DFT results

1. HfGeTe3 (Pnma): r2SCAN+D4 incompressibility 19 GPa
2. Zr6MnTe2 (P-62m): r²SCAN G-modulus 53 GPa, tensile modulus 136 GPa
3. FePtO4 (I4_1md): r2SCAN+U net spin moment 0.17 μB per atom
4. Gd2O2Te (I4/mmm), (001) surface: r²SCAN surface energy 0.72 J/m2
5. Ba2NpMoO6 (I4/m): r2SCAN+U density 7.67 g/cc, energy relative to the most stable decomposition products -4 meV/atom
6. MgPd3Sn (Cmcm), (100)-oriented surface: r²SCAN work function 4.47 eV
7. Na3InO3 (P2_1/c), temperature: 300: Boltzmann equation in r2SCAN average κ_L at room temperature (BTE, r2SCAN) 1.61 W/(m K), lattice contribution to the thermal conductivity along the least conducting axis at room temperature, calculated by solving the BTE with the r²SCAN functional 1.26 W/(m K), highest-to-lowest directional ratio of lattice thermal conductivity κ_l at room temperature obtained by solving the BTE with r2SCAN force constants 1.54, average phonon linewidth-to-frequency ratio at room temperature from the Boltzmann transport equation with r2SCAN 5.31 %, ratio of coherence conductivity κ_c to total lattice thermal conductivity κ_L at room temperature (BTE with the r2SCAN functional) 35.52 %
8. YTaB4 (Pbam), non-spin-polarized: r²SCAN heat of formation -0.69 eV/atom
9. Ca3ZnO (R-3c): r2SCAN+rVV10 net spin moment 0.00 μB per atom
10. Sr5Bi2O2 (P4/mmm): HSE06 theoretical direct gap E_g^dir 1.19 eV, density 5.67 g/cc, energy relative to the most stable decomposition products 53 meV/atom
11. scandium monosilicide (Pnma), (211)-oriented surface: r²SCAN surface energy 1.42 J/m2
12. antiperovskite Er3TlC (Pm-3m): r²SCAN average volume per atom 22.6 Å³/atom